First-principles data

According to r2SCAN meta-GGA, an O atom (bonded to 1 In, 1 Ga and 1 Zn; to 2 In, 1 Ga and 1 Zn without the defect; 3.51 Å from the defect) at interstitial H (charge -1; as a hydroxyl; nearest metals Zn at 2.5 Å, Zn at 2.6 Å, Ga at 2.7 Å, Zn at 2.8 Å and Ga at 3.2 Å) in a-InGaZnO4 cooled at a rate of 3 × 10¹² K/s (remark: such values missed their lab check; a learned potential made the glass; metals trap two of the electrons, and in HSE06 such forms are almost never as stable as charge +1; includes a lasting rearrangement of the glass) has a ¹⁷O NMR quadrupolar coupling parameter C_Q of 4.69 MHz and a quadrupole asymmetry parameter η of 0.79.